First-principles data

* SnS2, nanosheet, bilayer, 180° twist, S on top of Sn: HSE06+D3(BJ) ionisation energy 7.3 eV